Ag<sub>15</sub>MgCd<sub>8</sub>AlGe<sub>7</sub>Se<sub>32</sub> (P1) by HSEsol -> formation energy from the elements -0.4 eV per atom
CoScTe (F-43m), elements: metals by r2SCAN -> minimum anti-site pair energy 5.84 eV
GeWO<sub>4</sub> (P2<sub>1</sub>3) by r2SCAN -> magnetization M 0.0 Bohr magnetons per atom
Li9Ag3As4 (I-42m) by HSE06 -> theoretical VBM–CBM gap 1.1 eV
α-quartz beryllium fluoride (P3<sub>1</sub>21) by HSE06 -> theoretical E<sub>g</sub>^dir 11.17 eV
GaAl3O6 (I41/amd) by HSE06 -> formation energy from the elements -2.8 eV per atom
Pt2GaSe6 (C2/m) by r²SCAN+D4 -> magnetization M 0.0 Bohr magnetons per atom
CaMgTe<sub>2</sub> (I-42d) by HSE06 -> theoretical VBM–CBM gap 3.6 eV